1. In1 O3 V1 (P1̄): r²SCAN+U formation energy -2.18 eV/atom
2. Bi2FeO5 (P1): DFT-r2SCAN formation energy -1.28 eV/atom